initially bare amorphous HfO2, after adsorbing 10.0 HCl per nm², 1.20 nm² cell by r²SCAN+rVV10 (remark: a rebuilt layer, which a real surface needn't reach; from a provisional projection; one patch of a glass that a learned potential made) -> mean ICOHP of the intact back bonds to Hf after the modification (surface O bonded to 1 H of the added atoms) -4.36 eV